formula & symmetry & system & theory & remark & result \\
\hline
beta-Si$_3$N$_4$ & - & Cd atom occupying a Si lattice site ($\mathrm{Cd_{Si}}$), under the most favourable growth conditions for the dopant, Δμ_Cd = 0 eV and Δμ_Si = -1.6 eV relative to the elemental phases & r²SCAN with HSE06 band edges & not converged with the cell's size; not checked against measurements & formation energy with Fermi level at valence band top (charge +2) 8.45 eV; formation energy with Fermi level at valence band top (charge -2) 9.80 eV; formation energy with Fermi level in mid gap 4.04 eV \\
tetragonal HfO$_2$ & P4$_2$/nmc & Nb atom occupying a Hf lattice site ($\mathrm{Nb_{Hf}}$), under the most favourable growth conditions for the dopant, Δμ_Nb = -0.73 eV and Δμ_Hf = -3.62 eV relative to the elemental phases & r²SCAN with HSE06 band edges & not checked against measurements & formation energy with Fermi level at valence band top (charge +1) -3.63 eV; formation energy with Fermi level at valence band top (charge 0) 0.50 eV; formation energy with Fermi level at valence band top (charge -1) 5.03 eV; formation energy with Fermi level in mid gap -0.45 eV \\
tungstenite (WS$_2$) & P6$_3$/mmc & Ni atom occupying a W lattice site ($\mathrm{Ni_{W}}$), each chemical potential set to the energy per atom of the pure element & HSE06 & a hybrid suits this metal reservoir poorly; not checked against measurements & formation energy with Fermi level at valence band top (charge 0) 4.67 eV \\
wurtzite AlN & - & interstitial Si atom ($\mathrm{Si_{i}}$), optimal growth conditions for doping, Si at 0 eV on a chemical-potential scale where the pure element is 0 & r²SCAN with HSE06 band edges & a lower state may be missing; the guest may have taken a host atom's site; an unsure finite-size correction; not checked against measurements & formation energy with Fermi level at valence band top (charge +4) -2.39 eV \\
zinc-blende AlAs & F-43m & Bi on As's site, with the pure elements as reservoirs & HSE06 & not converged with the cell's size; not checked against measurements & formation energy with Fermi level at valence band top (charge +1) 1.61 eV \\
molybdenite (MoS$_2$) & P6$_3$/mmc & interstitial W atom ($\mathrm{W_{i}}$), optimal growth conditions for doping, W at 0 eV on a chemical-potential scale where the pure element is 0 & r²SCAN+rVV10 with HSE06 band edges & a lower state may be missing; the defect may not keep this charge in a larger cell; not checked against measurements & formation energy with Fermi level at valence band top (charge -3) 9.34 eV; formation energy with Fermi level at valence band top (charge -4) 11.17 eV \\
GeSi3 & P-4m2 & Cu on Si's site, an ordered alloy, on the 2g site with 2 Si + 2 Ge neighbours at a mean 2.38 Å, in the growth that favours it most, with chemical potentials relative to the elements of -0.1 eV for Cu and 0 eV for Si & r²SCAN with HSE06 band edges & the defect may not keep this charge in a larger cell; an unsure finite-size correction; not checked against measurements & formation energy with Fermi level at valence band top (charge -3) 5.50 eV \\
cubic ordered Mg$_{0.125}$Zn$_{0.875}$Se & F$\bar{4}$3m & La atom occupying a Mg lattice site ($\mathrm{La_{Mg}}$), ordered alloy, at the chemical-potential limit that minimizes the defect formation energy, μ_La = -3.31 eV and μ_Mg = -1.26 eV referenced to the elements & r²SCAN with HSE06 band edges + a hydrogenic model with r²SCAN's band mass & not checked against measurements & formation energy with Fermi level at valence band top (charge 0) 2.88 eV \\
1T-HfS2 & P-3m1 & interstitial C, with the pure elements as reservoirs & HSE06 & a lower state may be missing; not checked against measurements & formation energy with Fermi level at valence band top (charge -2) 6.22 eV \\
wurtzite InN & P63mc & interstitial Ru, with chemical potentials relative to the elements of -0.97 eV for Ru & r²SCAN with HSE06 band edges & an unsure finite-size correction; a lower state may be missing; not checked against measurements & formation energy with Fermi level at valence band top (charge +4) 2.75 eV; formation energy with Fermi level at valence band top (charge +3) 2.79 eV; formation energy with Fermi level at valence band top (charge +2) 3.23 eV; formation energy with Fermi level in mid gap 3.81 eV \\
cristobalite-like GeSe$_2$ & I$\bar{4}$2d & interstitial Si atom ($\mathrm{Si_{i}}$), optimal growth conditions for doping, Si at -0.67 eV on a chemical-potential scale where the pure element is 0 & r²SCAN+rVV10 with HSE06 band edges & a lower state may be missing; not checked against measurements & formation energy with Fermi level at valence band top (charge +2) 0.84 eV; formation energy with Fermi level at valence band top (charge +1) 1.63 eV; formation energy with Fermi level at valence band top (charge 0) 2.67 eV; formation energy with Fermi level at valence band top (charge -1) 4.05 eV; formation energy with Fermi level at valence band top (charge -2) 5.69 eV; formation energy with Fermi level at valence band top (charge -3) 8.25 eV \\
zinc-blende SiC & - & interstitial As atom ($\mathrm{As_{i}}$), each chemical potential set to the energy per atom of the pure element & HSE06 & a lower state may be missing; an unsure finite-size correction; the guest may have taken a host atom's site; not checked against measurements & formation energy with Fermi level at valence band top (charge +5) 4.11 eV \\